DFT results

With HSE06, we obtain for the (010) surface of PbSn5Se6 [C2/m] (12.7 Å film) a calculated Eg of 1.12 eV. Calculations on a HfH₂Se₂(010) slab [C2/m] (11.4 Å thick) with PBEsol yield an E_vac − E_VBM of 5.61 eV. With PBEsol, we obtain for Sc₃Ni₈In [R3m] a N(E) within ~0.4 eV of EF of 0.828 states/eV per atom. With LAK, we obtain for Cs₂MgCrH₆ [P-3m1] a largest on-site spin moment of 2.041 μB. Calculations on Lu2Au2In [P4/mbm] with HSE06 yield a calculated Eg of 0.00 eV. Calculations on the (110) surface of FeRh5Ga4 [P4/mmm] (6.3 Å film) with r2SCAN yield a N(E) within ~0.2 eV of EF of 0.493 states/eV per atom, a spin polarization near the Fermi level of -22.46 % and a largest on-site spin moment of 3.522 μB. Calculations on Co₂NiPtCu₆ [Pm] with PBEsol yield an incompressibility of 198 GPa. Calculations on Cu₂Ni₃Ge₂ [R-3m] with LDA yield an E_f of -0.17 eV atom⁻¹. With PBEsol, we obtain for a neutral Fe vacancy (V_Fe) in NbFe₄Pd [F-43m] (24 atoms per supercell) a N(E) within ~0.4 eV of EF of 1.032 states/eV per atom, a spin polarization near the Fermi level of -15.50 %, a cell spin magnetic moment of 24.74 μB and a largest on-site spin moment of 2.030 μB. With PBEsol, we obtain for an Al dopant on a Zn site (Al_Zn) in Y₅AgZn₂ [Fmmm] (1-in-8 replacement) a N(E) within ~0.4 eV of EF of 1.141 states/eV per atom. Calculations on a neutral Ir vacancy (V_Ir) in LaIrCu [C2/m] (36 atoms per supercell) with r²SCAN+D3(BJ) yield a N(E) within ~0.4 eV of EF of 0.529 states/eV per atom. With MACE-MPA-0 (machine-learned potential), we obtain for RuNiSi [P3m1] an E_f of -0.43 eV atom⁻¹.